First-principles data

| Crystal | Case | Method | Al-N bond length in the transition state (breaking bond) [Å] | Imaginary frequency of the transition state (magnitude, rigid slab) [cm^-1] | net Bader charge of the adsorbate at the transition state [e] | Zero-point vibrational energy correction to the forward reaction barrier [eV] |
|---|---|---|---|---|---|---|
| reaction Al(N(CH3)2)3* → Al(N(CH3)2)2* + N(CH3)2* on Al/Cu-terminated η2-CuAl(001) (axes b < c < a) | - | rev-vdW-DF2 | 3.56 | 88 | -0.55 | -0.05 |
| the reaction Al(N(CH3)2)(Me-amd)* → Al(Me-amd)* + N(CH3)2* on Al-terminated Ni2Al3(10-11) | Me-amd: N,N'-dimethylacetamidinate | rev-vdW-DF2 | 2.57 | 86 | -2.23 | -0.04 |